Calculated properties

Ti8Pd (I4/mmm, tetragonal) by HSE -> atomic volume 16.6 Å^3/atom